crystal & space group & theory & heat of formation [eV/atom] \\
\hline
Mg4CuS5 & I4/mmm & SevenNet-0 (machine-learned potential) & -1.11 \\